At the optPBE-vdW level, CdGeN2 (space group R-3m) shows a mean density of states in a window of roughly ±0.2 eV centred on EF of 0.184 states/eV per atom, an avg. Fermi velocity vF of 2.438 10⁵ m/s, an elastic constant C11 of 85.67 GPa, an elastic constant C12 of 43.49 GPa, an elastic constant C13 of 56.27 GPa and an elastic constant C33 of 212.4 GPa.